unsupported 4-cation-layer (111) slab cleaved from ferroelectric o-Hf₀.₅Zr₀.₅O₂ (Pca21), polar axis c, Hf and Zr in alternate planes, 1×2 cell, with 1 × (O²⁻ added on the positive face and O²⁻ taken off on the negative face) per 91 Å² cell by one-shot HSE06 on r2SCAN+rVV10 orbitals and geometries (remark: not checked against measurements; the k-mesh can miss a band edge) → EA (bulk band edge, positive polar face) 2.29 eV, bulk-based EA of the negatively polarized surface 2.11 eV
amorphous In-Ga-Zn-O (In:Ga:Zn = 1:3:6), O atom (bonded to 1 In, 1 Ga and 2 Zn; 3.43 Å from the defect) at an O vacancy holding one H (charge +1; as H on metal; the missing O was bonded to 2 Ga and 1 Zn; nearest metals Ga at 1.8 Å, Zn at 2.3 Å, Ga at 2.3 Å, Zn at 3.1 Å and Ga at 3.1 Å) by r2SCAN (remark: not checked against measurements; a learned potential made the glass; without the cell's charged background, about 0.2 eV higher per unit of positive charge; with the core hole its sign may differ) → O 1s binding energy shift without final-state effects, relative to the O average in the defect-free film 0.37 eV, initial-state oxygen 1s core-electron binding energy minus that of the same atom without the defect 0.01 eV
an isolated pair of neutral Zr and La atoms, lowest electronic state found, head-on collision, by centre-of-mass energy by scalar-relativistic PBE0 (remark: not checked against measurements) → closest-approach distance at 1000 eV 0.706 Å, closest-approach distance at 3000 eV 0.507 Å
one added water molecule (whole or as two hydroxyls) in amorphous InGaZnO4 of low density (5.53 g/cm³), at a site beside a void where it rests at charge 0 as two hydroxyls, with O bonded to In at 2.14 Å, In at 2.21 Å, In at 2.26 Å, and O bonded to In at 2.14 Å, In at 2.20 Å by HSE06 (relaxed in HSE06) (remark: a learned potential made the glass; not checked against measurements, and a related check on crystals missed; one site in one model; includes a lasting rearrangement of the glass) → E(2 OH) − E(intact molecule) -0.58 eV
hydroxylated wurtzite ZnO(0001) surface at a bridging OH coverage of 5.6 nm⁻², band of the O-H stretch of OH bonded to three Zn (6 modes per cell), 1.1 nm² cell by PBEsol (remark: such values missed their lab check in r2SCAN+rVV10; the slab has an unscreened polarization field) → intensity-weighted band center in the harmonic approximation 3701 cm^-1
dissociation of adsorbed CH₃CHNHCH₃ into adsorbed CH₃CNHCH₃ and H on Rh(111) by rev-vdW-DF2 → d(C–H) at the transition state for the bond being cleaved 1.50 Å, imaginary frequency of the transition state (magnitude, rigid slab) 722 cm^-1, net atomic Bader charges summed over the adsorbate in the transition state -0.01 e, zero-point energy contribution to the forward activation barrier -0.15 eV
one C atom filling a single Co vacancy 1.9 Å beneath the Co/Si-terminated (110) facet of CoSi₂ by rev-vdW-DF2 → height h of C above the top atoms of the bare surface -2.11 Å, displacement Δr of C from its nominal lattice site 0.40 Å, closest carbon–silicon contact distance 2.02 Å, Bader charge on C -2.27 e, maximum displacement of the host atoms 0.50 Å
one rhenium atom on an unsupported, defect-free monolayer of 1H-WSe₂ by HSE06+rVV10 on r2SCAN+rVV10 geometries (remark: not checked against measurements; a trap on the path costs more to leave) → through-plane migration barrier across the sheet from the landing site 0.07 eV
wurtzite AlN co-doped with Mg (8.33% of cation sites) and Hf (8.33% of cation sites), stress-free, one quasi-random Al40Mg4Hf4N48 cell by r2SCAN+rVV10 (remark: not checked against measurements) → unit-cell edge length a 3.171 Å, lattice parameter c 4.999 Å
gaseous Mo(CO)3(NH3)⁻, doublet, anion of: amminetricarbonylmolybdenum by ωB97X-D3(BJ) → highest spin population of a single coordinated CO from Hirshfeld analysis 0.07, integrated Hirshfeld spin density on the NH₃ ligand 0.22
gas-phase dissociative electron attachment e⁻ + Mo(NtBu)2Br2 → Mo(NtBu)Br2 + NtBu⁻ by ωB97M-V//ωB97X-D3(BJ) (remark: not checked against measurements; the double hybrid and the other functionals disagree) → thermodynamic threshold energy at 0 K 3.91 eV
3C-SiC (F-43m), point defect F_C, in its lowest form at each charge by HSE06 (remark: not checked against measurements) → trace of the relaxation volume tensor for q = +2, EF at the VBM 4.9 Å³, V_rel (q = +2, EF = CBM) 4.1 Å³, linear strain dependence of the formation energy under in-plane biaxial tension on (001), defect charge +2, Fermi level pinned at the valence band edge -95 meV/%, lowest slope of formation energy vs. tensile strain among defect orientations, uniaxial stress along [110], charge +2, Fermi level at the valence band maximum -51 meV/%, maximum strain derivative of the defect formation energy over orientations, uniaxial tension along [110], charge state +2, Fermi level at the VBM -49 meV/%
HF-mediated Si–N bond cleavage in the Si(NH₂)₂F-NHSiH₃ cluster model of SiN_x in water, 2 further explicit waters, etchant at 1 mol/L, associative path by ωB97M-V/SMD//B3LYP-D4 (remark: this method missed its lab check) → relative Gibbs energy of intermediate 4 (adduct, 25 °C, separated reactants taken as zero) -46.9 kJ/mol, relative Gibbs energy of the post-reaction complex (25 °C, separated reactants as zero) -107.6 kJ/mol
one Ni atom on a free-standing trigonal-prismatic (1H) NbS₂ monolayer lacking one S atom in the upper face and the S atom directly beneath it by RPBE on rev-vdW-DF2 geometries (remark: the same calculation in r2SCAN+rVV10 missed its lab check) → E_ads at the most favorable site, referenced to the isolated atom, positive for binding 4.06 eV, ETS − E_free atom for penetration through the sheet -2.88 eV, energy of the lowest-energy site referenced to the adatom on the pristine sheet -0.34 eV, transition-state energy for passing through the sheet, relative to an adatom on the pristine sheet 0.84 eV
bare TiN(100) against amorphous HfO₂ terminated by 6.7 OH per nm², initial uptake of tetrakis(dimethylamido)hafnium after the inhibitor pyridine (100 Pa; a layer with a one-molecule gap in each cell wherever it stays), precursor at 10 Pa by transition-state theory on r2SCAN+rVV10 (no better than guessing on published processes) (remark: this method missed its lab check on sticking probabilities; first steps on ideal surfaces, not a film's selectivity; one patch of a glass that a learned potential made; this approach missed its lab check on selectivity; uptake on TiN(100) is rough) → log10 of the uptake rate on TiN(100) over that on HfO₂ at 150 °C -30.5, log10 of the uptake rate on TiN(100) over that on HfO₂ at 250 °C -26.9, log10 of the uptake rate on TiN(100) over that on HfO₂ at 350 °C -24.4
rutile-phase TiO₂ containing 2 Al in place of Ti and 1 vacant O site per 8 formula units, lowest arrangement found, (101) film at -1% biaxial strain, space group P1, the ideal rutile cell's axes by PBEsol (remark: the same calculation in PBEsol on the r2SCAN+rVV10 structure missed its lab check) → electronic dielectric constant along a 5.58, electronic dielectric constant ε∞ along b 5.56, high-frequency relative permittivity parallel to the c axis 6.48